CaSn3S4 [Pm] by r2SCAN+rVV10 and r2SCAN -> strongest Raman line 137 cm-1, strongest Raman line percent of area 18, strongest Raman line efficiency 42000 ×10⁻⁹ per cm per sr, total Raman efficiency 230000 ×10⁻⁹ per cm per sr, mean electronic permittivity 13.43
CoGa<sub>2</sub>S<sub>4</sub> (cobalt thiogallate) [I-42m] by r2SCAN meta-GGA -> rms displacement along one axis at 298 K (Co) 0.095 Å, rms displacement along one axis at 298 K (Ga) 0.092 Å, rms displacement along one axis at 298 K (S) 0.094 Å
hexagonal GST [P-3m1], p-type carriers by r2SCAN + SOC (remark: The undoped crystal's own electrons and holes change the coefficient by 10 μV/K or more up to 10¹⁹ per cm³ at 300 K, up to 10²⁰ at 600 K and up to 10²⁰ at 900 K, and the second set's often at heavier doping and lower temperature too. Those values, of which some even have their sign reversed, hang on the gap, and on giving electrons and holes the same relaxation time. r2SCAN usually makes a gap too narrow. HSE06 gives these bands a gap of 0.09 eV) -> Seebeck coefficient at 600 K (doping 1e+18 per cm³) 19 μV/K, Seebeck coefficient at 600 K (doping 1e+19 per cm³) 33 μV/K, Seebeck coefficient at 600 K (doping 1e+20 per cm³) 89 μV/K, Seebeck coefficient at 600 K (doping 1e+21 per cm³) 20 μV/K
NiPt<sub>3</sub> [P4/mmm] by r2SCAN meta-GGA (remark: without LO-TO splitting) -> highest zone-center phonon 244 cm-1